First-principles data

Task: estimate the HSE06 ΔSCF on r²SCAN+rVV10 geometries result for a C atom (in a molecule with no bond to the surface; bonded to N and 2 C; C-N 1.37 Å, C-C 1.40 to 1.41 Å) of intact adsorbed benzotriazole on SiO₂ (amorphous, 4.1 surface OH per nm²) (areal coverage of 0.69 per square nanometer) (remark: not checked against measurements; one small patch, and a learned potential made the glass; the surface is metastable, as it has a lower form).
Answer: core-level C 1s binding-energy shift (relative to C bonded to N and 2 C in gaseous benzotriazole, 1.38, 1.40 and 1.41 Å from its heavy neighbours) -0.04 eV